{"formula": "Sr6N3ClF2", "sg": "P-3m1", "xc": "DFT-r2SCAN", "basal-plane hole effective mass [m_e]": 6.2}